SiO2 on Si(110), Si atom (bonded to 4 Si at 2.33 to 2.38 Å; 3.8 Å from the defect's centre; 8.5 Å into the Si from the interface) at a Si vacancy (charge -1; spin moment 1 μB; 6.7 Å into the Si from the interface) in a stack by HSE06 ΔSCF (remark: atoms' shifts narrowly missed their lab check; one small model of the interface; the mean of any spin-split line; the frozen core made Si's shifts 12% too large in test molecules) → Si 2p CLS vs. the same atom with the defect absent -0.45 eV
SiO₂ on the {0001} faces of 4H-SiC (structural model 2), mean line of the regular Si atoms inside the amorphous SiO2 in a stack by PBEsol ΔSCF on HSE06 geometries (remark: one small model of the interface; the frozen core made Si's shifts 12% too large in test molecules; includes this model's interface dipole) → Si 2p BE shift (reference: mean peak position inside the 4H-SiC) 2.51 eV
diamond cubic Si (space group Fd-3m), B on Si's site next to interstitial Li, charge 0, atom: Si with 1 B at 2.13 Å, 3 Si at 2.37 to 2.44 Å and 1 Li at 2.55 Å, 2.1 Å from the defect by HSE06 ΔSCF on r²SCAN geometries (remark: such values missed their lab check; one k-point can split like atoms by about 0.3 eV; the frozen core may make Si's shifts 10 to 20% too large) → Si 2p binding energy shift with respect to the pristine bulk 0.12 eV